* cubic zirconium oxide (Fm-3m, cubic): WC (remark: doubtful: it includes the strain energy of another functional's geometry) ΔE relative to Pbcn -8.10 meV atom⁻¹
* tetragonal carbon diselenide (CSe2) (P4_2/mnm, tetragonal), started as P41212: r2SCAN+rVV10 ΔE relative to Pbcn 3.39 meV atom⁻¹
* tetragonal rutile stannic oxide: RPA@r2SCAN ΔE relative to Pbcn -9.22 meV atom⁻¹